Simulation summary

ordered Cd₀.₅Zn₀.₅S (space group P4̄m2); DFT-PBE; E_f: -0.72 eV atom⁻¹